Simulation summary

[PBEsol] CoFe6Ni2Pd (P4mm, tetragonal), -3% uniaxial strain along [100]: lattice parameter c = 17.41 Å, ρ_calc = 8.989 g/cm³, average nearest-neighbor distance = 2.472 Å, minimum first-shell coordination distance d_min of Co = 2.402 Å, longest Co bond length in the first coordination shell = 2.561 Å, average transverse strain = 1.571 %
[PBEsol] La2ScAlO6 (I4/m), +1% uniaxial strain along [100]: direction-averaged hole mass m_h (harmonic mean) = 0.965 m_0, elastic strain energy = 0.801 meV atom⁻¹, axial stress under uniaxial loading (tensile positive) = 2.364 GPa